Simulation summary

We ran DFT-PBEsol on o-HfO2 (Pca2₁, polar) ((001) film at -1% biaxial strain) (remark: not checked against measurements) and found that its ε_r^S (static, mean) is 21.4, its static dielectric constant perpendicular to the film plane at constant strain is 21.6, its ⟨ε_∞⟩ is 5.14, its low-frequency dielectric constant along [100], the long axis, at constant strain is 19.2, its low-frequency dielectric constant along [010], clamped cell is 23.4 and its clamped static relative permittivity along the polar axis c is 21.6. When an O vacancy near the interface of Al2O3 on 4H-SiC(0001) (5.9 Å into the amorphous Al2O3 from interface 1, the Si face, (0001), of 4H-SiC against Al2O3, at a site bonded to 3 Al) is calculated with DFT-HSE06 (remark: one site in one model; this method missed its lab check), the isotropic HFCC (27Al) of the atom with the largest spin population, charge state +1 is 504.4 MHz. We ran CCSD(T)//ωB97X-D3(BJ) on Cl atom loss from gaseous SnCl3 to form SnCl2 (remark: not checked against measurements) and found that its D_0 is 1.77 eV. We ran HSE06 + one-dimensional multiphonon theory on Ga on Si's site next to interstitial C in diamond cubic Si [Fd-3m] (net spin 1 μB at charge 0 and 0 μB at charge -1, in a metastable form at charge -1) (remark: such values missed their lab check badly, and real capture can be far faster) and found that its electron capture cross section by direct multiphonon emission at room temperature for the defect in charge state 0 is 7.7e-15 cm², its electron capture cross section by direct multiphonon emission at 150 K for the defect in charge state 0 is 1.2e-14 cm², its electron capture cross section by direct multiphonon emission at 450 K for the defect in charge state 0 is 5.6e-15 cm², its direct multiphonon rate coefficient for electron capture at room temperature into the defect with initial charge q = 0 is 1.6e-07 cm³/s and its E_σ for electron capture near 300 K, initial charge state q = 0 is -0.02 eV. When CHNH* dissociation to HCN* + H* on the NiAl(110) surface exposing both Al and Ni is calculated with rev-vdW-DF2 (remark: this method missed its lab check), the E_a from the adsorbed reactant is 1.42 eV. When the reaction Si-CH3 + H2 → Si-H + CH4 of one molecule with one Si-CH3 bond in amorphous Si40C44H60 (SiC:H, [H] = 42 at.%) (at one 1.89 Å bond picked for a low transition state, with the attacked Si bonded to 3 C and 1 Si, and the leaving C to 3 H and 1 Si at angles of 107°, 107° and 119° to the bond) is calculated with transition-state theory on r²SCAN+rVV10 (remark: not checked against measurements; the glass is a bond-switching model; other bonds change too; no tunnelling or back reaction), the log10 of the frequency factor in s⁻¹ at 25 °C, zero-point term included is 13.2, the common logarithm of the rate constant in s⁻¹ at T = 400 °C, given a molecule neighboring the bond is -4.5, the decadic logarithm of the rate in s⁻¹, normalised per bond, with the dissolved molecules in equilibrium with 1 bar of gas at 400 °C is -13.2, the log10 of the frequency factor in s⁻¹ at 400 °C, zero-point term included is 12.7, the common logarithm of the rate constant in s⁻¹ at T = 900 °C, given a molecule neighboring the bond is 2.6 and the decadic logarithm of the rate in s⁻¹, normalised per bond, with the dissolved molecules in equilibrium with 1 bar of gas at 900 °C is -4.7. We ran rev-vdW-DF2 on r²SCAN+rVV10 geometries on the reaction Ta-O + HF → Ta-F + H-O of one molecule with one Ta-O bond in Ta2O5 glass (at one 1.89 Å bond picked for a low product, with the attacked Ta bonded to 6 O, and the leaving O to 2 Ta at an angle of 151° to the bond) (remark: the same calculation in r2SCAN+rVV10 missed its lab check on reaction energies; a learned potential made the glass; other bonds change too; the search is unsure in glasses with a metal; the molecule splits at another bond first; the attacked bond doesn't fully break) and found that its reaction energy relative to the gas-phase molecule and the pristine glass (negative = exothermic) is -1.13 eV. When a defect pair of Ge incorporated on the Ga sublattice and C incorporated on the O sublattice in beta-Ga2O3 [C2/m, no. 12] (charge -1, at a 4-fold site of O and a 4-fold site of Ga, Cs symmetry, local vibrational mode: the only one, mainly a stretch of Ge-C) is calculated with DFT-r2SCAN (remark: its lab check passed, but had no case like this), the harmonic wavenumber is 955 1/cm and the harmonic vibrational wavenumber after ¹²C → ¹³C isotopic substitution of the defect's C is 921 1/cm. When the reaction BHF* → BH* + F* on W(110) is calculated with optB88-vdW//rev-vdW-DF2 (remark: the same calculation in rev-vdW-DF2 missed its lab check), the E_a from the adsorbed reactant is 1.06 eV. We ran DFT-HSE06 on a stack of GeO2 on Ge(001) (model 2) (interface 1) (remark: one small model of the interface; this method missed its lab check) and found that its VBO, Ge relative to a-GeO2, E_v(Ge) − E_v(a-GeO2) is 3.23 eV and its conduction-band discontinuity ΔE_c, amorphous GeO2 minus Ge is 1.29 eV. We ran RPBE//rev-vdW-DF2 on CH3CHNH(a) → CH3CNH(a) + H(a) on the Rh(111) facet (remark: not checked against measurements) and found that its reaction energy for separately adsorbed reactants and products is -0.31 eV. When an In atom (neighbours O at 2.06, 2.10, 2.18, 2.22 and 2.26 Å; nearest metal Zn at 3.11 Å; 4.61 Å from the defect) at an O vacancy (charge +1; the missing O was bonded to 3 In and 1 Zn; nearest metals Zn at 1.8 Å, In at 2.0 Å, In at 2.3 Å, In at 2.5 Å and Ga at 3.6 Å) in amorphous InGaZnO4 is calculated with LAK on r²SCAN geometries (remark: a learned potential made the glass; this form is never the stable one in HSE06), the s-orbital spin population in the atom's PAW sphere is 0.005 electrons, the α minus β p-electron population in the atom's PAW sphere is 0.003 electrons and the spin-up minus spin-down d occupation in the atom's PAW sphere is 0.000 electrons.